Simulation summary

r²SCAN predicts that Li migration by the vacancy mechanism in RuAl (Pm-3m) (on Al's site, paired with a vacancy of Al) (remark: this method missed its lab check; a structure wasn't relaxed in its final electronic state; an upper bound; the vacancy wasn't relaxed in its final electronic state) has a diffusion activation energy at constant vacancy concentration of 2.92 eV.
PBEsol on r²SCAN geometries gives sodium diffusion via vacancies in cubic NiAl intermetallic (Pm-3m, #221) (on Ni's site, paired with a vacancy of Ni) (remark: the same calculation in r2SCAN missed its lab check; an upper bound) a diffusion activation energy at constant vacancy concentration of 2.63 eV.
r²SCAN predicts that zirconium diffusion via vacancies in tetragonal CuAl2 intermetallic (I4/mcm, #140) (on Al's site, paired with a vacancy of Al) (remark: this method missed its lab check; an upper bound) has a diffusion activation energy at constant vacancy concentration of 0.74 eV.